unsupported (101) nanosheet comprising 2 cationic layers of t-Hf0.5Zr0.5O2 (P42/nmc), indexed on a 3.6 × 3.6 × 5.2 Å cell, Hf and Zr in alternate planes, in-plane lattice relaxed, with areas as cut, bare
functional: one-shot HSE06 on r2SCAN+rVV10 orbitals and geometries
remark: not checked against measurements; the film left that phase as it relaxed, and what it became depends on the search
surface excess energy per unit area relative to the parent crystal, averaged over both sides: 0.751 J m⁻²
ΔE_tot w.r.t. the bulk P21/c phase: 654.2 meV per cation